[r²SCAN] silicon (Fd-3m), interstitial manganese atom at a pure-edge Lomer dislocation, Burgers vector 1/2⟨110⟩, line along ⟨110⟩, glide plane (001), core structure: 5/7 ring, one defect per 15.4 Å of line (remark: the crystal between the cell's cores is strongly sheared): distance from Mn to its nearest atom (at the core, charge 0) = 2.51 Å, Löwdin charge of Mn (at the core, charge 0) = 0.90 e, Hirshfeld moment of Mn (at the core, charge 0) = 3.72 μB, distance of its best site from the core's centre (charge 0) = 2.0 Å, excess Voronoi volume of its best site in the clean core (charge 0) = 12.8 %
[rev-vdW-DF2//r2SCAN+rVV10] α-cristobalite SiO₂(101) with a single-silanol density of 4.9 nm⁻², reaction O-WCl5* + H2O → O-WCl4(OH)* + HCl (co-reactant's ligand exchange; following O-H* + WCl6 → O-WCl5* + HCl; the grafted W is bonded to one O of the surface), 1.63 nm² supercell (remark: not checked against measurements): adsorption energy before reaction (negative if bound) = -0.72 eV, reaction energy (from the separated reactants to the separated products) = -0.14 eV, reaction energy (from the separated reactants to the separated products, at the best site found) = -0.21 eV, reaction energy (from the separated reactants to the adsorbed products, before desorption) = -0.48 eV, desorption energy of the gaseous product = 0.34 eV
[harmonic transition-state theory on r2SCAN+rVV10//rev-vdW-DF2] CH₃CH(CH₃)OH* → CH₃C(CH₃)OH* + H* on Cp-precovered Ru(0001) (1.9 Cp/nm²), surface cell area 1.59 nm² (remark: the same calculation in rev-vdW-DF2 missed its lab check on clean surfaces' barriers; may be too fast, as any rise to the separated fragments isn't counted): log10 of the forward rate constant in s⁻¹ (200 °C) = 3.8, log10 of the forward rate constant in s⁻¹ (300 °C) = 5.3, log10 of the forward rate constant in s⁻¹ (400 °C) = 6.3
[ωB97M-V/SMD//B3LYP-D4] third transition state in the aqueous cleavage of the Zr-O bond of Zr(OH)3-OSi(OH)3 (a cluster model of a silicate of Zr) by H3PO4, 3 further explicit waters, etchant at 1 mol/L, a path on which the metal first binds the new group; at this point: Zr-O breaks: Zr-O Wiberg bond order (bond to the leaving group) = 0.08